Simulation summary

1. trigonal Cu₄Zn₂Zr₃ (space group #164): DFT-r2SCAN 400–700 nm absorption cross section per volume of a sphere in water in the small-particle limit 16 μm²/μm³, 700–1350 nm absorption cross section per volume of a sphere in water in the small-particle limit 5.0 μm²/μm³
2. rhombohedral MnO₂₄P₆Ti₃ (space group #146): r2SCAN+U EFG V_zz (Mn) -0.73 ×10²¹ V/m², EFG asymmetry (Mn) 0.83, Mn NQCC (absolute value) 5.81 MHz, highest NQR transition frequency for Mn 1.58 MHz
3. monoclinic GaGe₃Pt₂Sc₂ (space group #8): DFT-r2SCAN electronic DOS at the Fermi energy 0.22 per eV per atom
4. gadolinium aluminate perovskite (space group #62): DFT-r2SCAN ΔE to next VB (same spin) 0.00 eV
5. monoclinic CrNb₂O₆ (space group #15): r2SCAN+U energy above the ground-state hull 50 meV atom⁻¹, ρ 4.70 g/cc
6. hexagonal Cs₂C₂ (cesium acetylide) (space group #189): DFT-r2SCAN shortest C–C bond length 1.26 Å, closest Cs–C contact distance 3.26 Å
7. tetragonal TaOF₃ (tantalum oxytrifluoride) (space group #136): r2SCAN+rVV10 O NQCC (absolute value) 0.999 MHz, highest NQR transition frequency for O 0.293 MHz
8. marcasite-type NiSe2 (space group Pnnm): r2SCAN shifted to the HSE06 gap RI at 589 nm (along a) 5.20, refractive index for 589 nm light polarised parallel to the b-axis 4.65, refractive index for 589 nm light polarised parallel to the c-axis 4.68